Calculated properties

compound	space group	method	result
InPt7	No. 225	r2SCAN	average Bader volume of Pt 16.2 Å³; average Bader volume of In 12.4 Å³
K3IBrCl	No. 11	r2SCAN+rVV10	average Bader volume of K 22.3 Å³; average Bader volume of I 62.0 Å³; average Bader volume of Br 49.1 Å³; average Bader volume of Cl 40.1 Å³